- a shorted capacitor of polar (Pca21) Hf0.5Zr0.5O2 (001) between W(110) electrodes, 8 cation planes thick, ordered alloy, bcc W strained to fit the film, abrupt single-domain model, polarization counted from cubic fluorite, polarized from bottom to top, with one added H atom in the bottom electrode, one per 79 Å², neutral cell: r²SCAN+rVV10 (remark: not checked against measurements) distance from the added H to the nearest W (after relaxation) 1.84 Å, distance from the added H to the nearest O (after relaxation) 2.38 Å